{"compound": "hexagonal O2Ti", "space_group": "P6_222, no. 180", "method": "r²SCAN", "lowest optical phonon frequency at Γ (imaginary shown as negative) [cm-1]": -33.00, "average ε∞": 3.391, "long-wavelength index of refraction (isotropic average)": 1.841, "birefringence Δn (ne − no)": 0.032, "expt.": "O2Ti (phase not stated): refractive index = 2.7; O2Ti (rutile, P42/mnm): electronic permittivity = 7.37 (weighted mean over directions), size of the birefringence = 0.279 (single crystal, at 650 nm)"}
{"compound": "orthorhombic Ag2CuSn", "space_group": "Pmm2, no. 25", "method": "LDA", "lowest optical phonon frequency at Γ (imaginary shown as negative) [cm-1]": 76.68}
{"compound": "ZrSiTe", "space_group": "P4/nmm", "system": "-1% uniaxial strain along [110]", "method": "PET-OMAD-S+D3(BJ) (machine-learned potential)", "lowest optical phonon frequency at Γ (imaginary shown as negative) [cm-1]": 99.17}
{"compound": "orthorhombic ordered Si0.5Sn0.5", "space_group": "Pmma, no. 51", "system": "-1.6% biaxial strain parallel to (001)", "method": "PET-MAD-S 1.6 (machine-learned potential)", "lowest optical phonon frequency at Γ (imaginary shown as negative) [cm-1]": 75.31}
{"compound": "trigonal AgI2Rb", "space_group": "P-3m1, no. 164", "system": "under an applied pressure of 1 GPa", "method": "PET-MAD-S 1.6 (machine-learned potential)", "lowest optical phonon frequency at Γ (imaginary shown as negative) [cm-1]": 56.31}
{"compound": "tetragonal ordered Ge0.25Si0.75", "space_group": "P-4m2, no. 115", "system": "+1.2% biaxial strain parallel to (100)", "method": "GFN1-xTB (tight binding)", "lowest optical phonon frequency at Γ (imaginary shown as negative) [cm-1]": 103.9}
{"compound": "hexagonal MgTe", "space_group": "P6_3mc, no. 186", "system": "uniaxially strained by +2% along [11-20]", "method": "PBEsol", "lowest optical phonon frequency at Γ (imaginary shown as negative) [cm-1]": 28.19, "average ε∞": 5.591}
{"compound": "rutile GeO2", "space_group": "P42/mnm", "method": "PBEsol", "lowest optical phonon frequency at Γ (imaginary shown as negative) [cm-1]": 147.9}
{"compound": "AlInO3", "system": "two-dimensional structure", "method": "PBE", "lowest optical phonon frequency at Γ (imaginary shown as negative) [cm-1]": -25.40}
{"compound": "Cs2HfWCl6", "space_group": "P-3m1", "method": "PET-MAD-S 1.6 (machine-learned potential)", "lowest optical phonon frequency at Γ (imaginary shown as negative) [cm-1]": -63.76}
{"compound": "rorisite (CaClF)", "space_group": "P4/nmm, no. 129", "method": "PBEsol", "lowest optical phonon frequency at Γ (imaginary shown as negative) [cm-1]": 140.6, "average ε∞": 3.150, "long-wavelength index of refraction (isotropic average)": 1.775, "birefringence Δn (ne − no)": -0.032, "expt.": "refractive index = 1.635 (rorisite, at 589 nm, along c)"}
{"compound": "CaF2-type CoSi2", "method": "r²SCAN", "lowest optical phonon frequency at Γ (imaginary shown as negative) [cm-1]": 340.1}
{"compound": "rock-salt CsI", "system": "-1.5% biaxial strain parallel to (001)", "method": "PBEsol", "lowest optical phonon frequency at Γ (imaginary shown as negative) [cm-1]": 58.98}
{"compound": "ε-H2Ti", "space_group": "I4/mmm, no. 139", "system": "+1% biaxial strain parallel to (110)", "method": "r²SCAN", "lowest optical phonon frequency at Γ (imaginary shown as negative) [cm-1]": 1071}
{"compound": "hexagonal F2Zn", "space_group": "P6_222, no. 180", "method": "PBEsol", "lowest optical phonon frequency at Γ (imaginary shown as negative) [cm-1]": -41.62, "average ε∞": 1.783, "long-wavelength index of refraction (isotropic average)": 1.335, "birefringence Δn (ne − no)": 0.006, "expt.": "F2Zn (rutile, P42/mnm): refractive index = 1.497 (single crystal)"}
{"compound": "orthorhombic Mo2N5Ti3", "space_group": "Immm, no. 71", "method": "PET-OMat-S (machine-learned potential)", "lowest optical phonon frequency at Γ (imaginary shown as negative) [cm-1]": -82.10}